DFT results

At the PBE level, beta-gallium mononitride(1 1 0) surface (slab thickness = 9.5 Å) shows a conduction band minimum below the vacuum level of 3.95 eV. In experiments on GaN (wurtzite, P63mc), the electron affinity is 4.1 eV (298 K).
At the PBE level, ilmenite lithium metaniobate(101̄1) surface (slab thickness = 8.7 Å) shows a conduction band minimum below the vacuum level of 3.67 eV. In the lab, LiNbO3 (R3c) shows an electron affinity of 1.5 eV.